First-principles data

formula & system & theory & remark & Si-Co bond length (min) [Å] & longest Si-Co bond distance [Å] & shortest Si-Si bond distance [Å] & Si-Si bond length (max) [Å] & bond length between surface Si and adsorbate Al [Å] \\
\hline
Si-terminated bare CoSi$_2$(111) surface (outermost trilayer Si-Co-Si) & surface Si atom (bonded to 3 Co and 3 Si, and to Al of the adsorbate; 0.1 Å below the adsorbate-free surface's top heavy atom) beside intact adsorbed AlMe3, coverage 0.91 × 10¹⁴ cm⁻² & r2SCAN+rVV10 & at best metastable, as a reacted form is lower & 2.22 & 2.28 & 2.55 & 2.56 & 2.54 \\